First-principles data

Task: estimate the PET-OMat-S (machine-learned potential) result for rhombohedral O3Sc2 (R-3c) (-2% uniaxial strain along [1-100]).
Answer: E_strained − E_unstrained 3.262 meV per atom and applied uniaxial stress (σ > 0 for tension) -4.336 GPa

Q: What does PET-OMAD-S (machine-learned potential) give for Si2C3 (I-4m2) (+1.8% shear strain between [110] and [001])?
A: The E_strained − E_unstrained is 2.180 meV per atom and the shearing stress is 4.131 GPa.

Task: estimate the DFT (LDA) result for a freestanding sheet of ordered Zr0.5Ti0.5SnS4 (+1.5% biaxial strain in its plane).
Answer: E_strained − E_unstrained 4.590 meV per atom and avg. in-plane σ_2D (tension > 0) 1.253 N/m

Task: estimate the MACE-MPA-0+D3(BJ) (machine-learned potential) result for NaMnAs (P4/nmm) (+1.2% biaxial strain in the (110) plane).
Answer: E_strained − E_unstrained 1.476 meV per atom and avg. in-plane stress (+ = tension) 1.065 GPa